Calculated properties

DFT-LDA predicts that δ-tungsten mononitride (space group P-6m2) has a density of states N(E) averaged over approximately E$_F$ ± 0.2 eV of 0.476 states/eV per atom and an average band velocity magnitude at E$_F$ of 7.507 10⁵ m/s.
revPBE predicts that tetragonal Cd$_2$SSe (space group P4/mmm) has an E$_{form}$ of -0.5 eV atom⁻¹.
AM05 predicts that tetragonal CoMnAs (space group P4/nmm) (+2% biaxial strain parallel to (001)) has a total magnetic moment per atom of 1.1 μB/atom.
GFN1-xTB (tight binding) predicts that LiBi8InTe14 (space group P2/m) (-3% uniaxial strain along [010]) has a mean atomic volume of 29 A^3/atom.
GGA-PBEsol gives AlB2-type yttrium diboride (space group P6/mmm) (-0.75% uniaxial strain parallel to [1-100]) a cell parameter a of 3.254 Å, a unit-cell parameter c of 3.824 Å, a crystallographic density D$_x$ of 5.213 g cm⁻³, an average nearest-neighbor distance of 2.141 Å, a smallest first-neighbour distance of boron of 1.871 Å and a largest B–ligand distance in the first coordination shell of 1.888 Å. In experiments on unstrained YB2 (AlB2 type, P6/mmm), the density is 5.05 g/cm³ (calculated from the unit cell). In experiments on unstrained YB2 (hexagonal, P6/mmm), a = 3.298, c = 3.843 Å.
r2SCAN meta-GGA predicts that Sr2BiTaO6 (space group Amm2) has a mean atomic volume of 23 A^3/atom.
GGA-PBEsol gives trigonal AlGa$_5$As$_6$ (space group P3m1) (+1.6% uniaxial strain parallel to [1-100]) (remark: doubtful: the gap is so narrow that the bands may be crossed or inverted) a calculated band gap of 0.1 eV.
r2SCAN meta-GGA gives an atomically thin sheet of SnSb$_2$Te$_4$ (in-plane strain: -1.2%, biaxial) an EA of 4.0 eV.
r2SCAN meta-GGA predicts that trigonal MoTiHfN$_3$ (space group P3m1) has a calculated band gap of 0.0 eV.
WC predicts that NaCl-type lanthanum monotelluride has a density of states N(E) averaged over approximately E$_F$ ± 0.2 eV of 0.645 states/eV per atom and an average band velocity magnitude at E$_F$ of 7.027 10⁵ m/s.
GGA-PBE gives cubic InNiLi$_2$ (space group F-43m) (fixed Li$_2$PdIn cell) a total magnetic moment per atom of 0.0 μB/atom.
PET-MAD-S 1.6 (machine-learned potential) predicts that trigonal Sn$_5$Si (space group P-3m1) has an incompressibility of 44 GPa.